| Compound | Space group | Method | Remark | Result |
|---|---|---|---|---|
| RbP2IO8 | C2/m | r2SCAN meta-GGA | - | electron m* (∥ b) 0.39 m_e; electron effective mass at 9° from the a axis 20 m_e |
| La4AsS3 | I4/mmm | r2SCAN+rVV10 | - | σ_abs/V for a small spherical nanoparticle in water at λ = 400–700 nm 17 μm²/μm³; σ_abs/V for a small spherical nanoparticle in water at λ = 700–1350 nm 30 μm²/μm³ |
| CoRe2O8 | P-3m1 | r2SCAN+U+rVV10 | - | electron effective mass m* 6.30 m_e |
| Na2TlAcBr6 | R3 | HSE06 hybrid DFT | - | calculated min. direct gap 4.98 eV; calculated band-gap energy (incl. SOC) 4.64 eV; calculated E_g^dir (with SOC) 4.64 eV |
| Zr3CoAl3Sn2 | P-62m | r2SCAN meta-GGA | - | bare plasma frequency ω_pl 2.63 eV; root mean square (RMS) electron velocity on the Fermi surface 3.76 ×10⁵ m/s; ρ_0 × λ 28.3 ×10⁻¹⁶ Ω m²; lowest plasma frequency ω_p 2.53 eV; largest principal value of ω_p 2.69 eV; ρ × λ (best axis) 27.6 ×10⁻¹⁶ Ω m² |
| C6H15NO4 | C2 | r2SCAN+rVV10 | elastically unstable | density ρ 1.35 g/cm3 |
| BaPdAl | P213 | r2SCAN meta-GGA | - | shortest Pd–Al distance 2.49 Å; shortest Ba–Pd distance 3.09 Å |
| Ba3AgNbS6 | R-3c | r2SCAN+rVV10 | - | occupation n_4d per Ag atom 9.9; VBM-referenced center of mass of the occupied Ag 4d partial DOS -2.84 eV; occupation n_5p per Ba atom 6.0; VBM-referenced center of mass of the occupied Ba 5p partial DOS -12.12 eV; occupation n_4d per Nb atom 3.7; occupation n_3p per S atom 5.0 |
| ordered InBr0.6Cl0.4 | C2/m | r2SCAN+rVV10 | - | effective electron mass at 5° to the [10−1] direction 0.18 m_e; conduction-band effective mass normal to that direction 0.20 m_e |
| Sc6Ag5Ga | Cmmm | r2SCAN meta-GGA | - | imaginary part of the interband dielectric function at 3 eV 8.5; imaginary part of the interband dielectric function at 5 eV 8.3 |
| CaAg4Sn12 | Im-3 | r2SCAN meta-GGA | - | calculated energy gap 0.00 eV |
| NaTl2UI8 | P2/m | r2SCAN+U | - | U spin moment magnitude (with SOC) 1.49 Bohr magnetons |
| Zr3Zn2Ga | Cmmm | r2SCAN meta-GGA | - | calculated energy gap 0.00 eV |
| LiTl2Rh3F12 | R-3m | r2SCAN meta-GGA | - | shortest Rh–F distance 1.96 Å; shortest Li–F distance 2.01 Å; shortest Tl–F distance 2.81 Å |
| Sr2CoGaO5 | Cmc21 | r2SCAN+U shifted to the HSE06 gap | - | a-axis refractive index at 589 nm 2.06; index of refraction for b-polarized light (589 nm) 2.07; n_c(589 nm) 1.96 |
| Ag4CdGe2S7 | Cc | r2SCAN meta-GGA | - | C11 76.1 GPa; C12 39.6 GPa; C13 48.5 GPa; C22 64.9 GPa; C23 43.1 GPa; C33 79.2 GPa |
| Rb6HgBr8 | R-3 | r2SCAN+rVV10 | - | calculated E_g^dir (with SOC) 2.78 eV |
| Bi5Nb3O15 | Pnc2 | r2SCAN+rVV10 shifted to the HSE06 gap | - | long-wavelength refractive index 2.31; optical dielectric constant 5.36; refractive index n (λ = 589 nm) 2.39; zero-frequency electronic birefringence Δn(0) 0.051; Δn(589 nm) 0.062; E_onset (direct absorption, α = 1/μm) 3.98 eV |
| Hf2Te3 | C2/m | r2SCAN+rVV10 | - | color coordinate L* 68; color coordinate a* 1; CIELAB yellow-blue coordinate b* 3; CIELAB chroma 3 |
| CaB12H12 | C2/c | r2SCAN meta-GGA | - | pressure derivative of the band gap 116 meV/GPa; calculated ∂E_g/∂(ln V) -2.48 eV; calculated derivative of the smallest direct gap with respect to ln V -2.59 eV; K 21.4 GPa |
| Tl2Fe2USe4 | C2/m | r2SCAN meta-GGA | - | shortest Fe–Se distance 2.44 Å; shortest U–Se distance 2.88 Å; shortest Tl–Se distance 3.26 Å |
| Mg3Hf5 | Pmm2 | r2SCAN meta-GGA | - | Hf–Hf nearest-neighbor distance 3.05 Å; Mg–Mg nearest-neighbor distance 3.12 Å |
| TiMnRh2 | Fm-3m | r2SCAN meta-GGA | - | net magnetic moment μ 1.23 μB/atom |
| BaAgIn2 | Cmcm | r2SCAN meta-GGA | - | shortest Ag–In distance 2.83 Å; shortest Ba–Ag distance 3.50 Å |